Calculated properties

r2SCAN run on Y2InSi (space group P21/m, monoclinic) finished: absorption of a small sphere in water (400 to 700 nm) = 15 μm²/μm³, absorption of a small sphere in water (700 to 1350 nm) = 7.9 μm²/μm³